{"formula": "FeNa3O4", "sg": "Pmn2_1, no. 31", "case": "(001) biaxial strain, ε = +1.6%", "xc": "LDA", "volume per atom [Å^3/atom]": 12.1}
{"formula": "SnCsBr2I", "sg": "Amm2, no. 38", "case": "under uniaxial strain of +2% in the [001] direction", "xc": "PBE+D3(BJ)", "volume per atom [Å^3/atom]": 42.9}